Task: estimate the PBEsol+SOC result for a slab cut parallel to the (10-11) plane of Ti3In2 (roughly 8 Å in thickness, a {411} face of the cubic parent, outermost indium substituted with cadmium).
Answer: work function φ 4.13 eV

Task: estimate the mBEEF result for a (010)-oriented orthorhombic TiMoAl2 surface (space group Imm2) (film thickness 12.6 Å).
Answer: work function φ 4.38 eV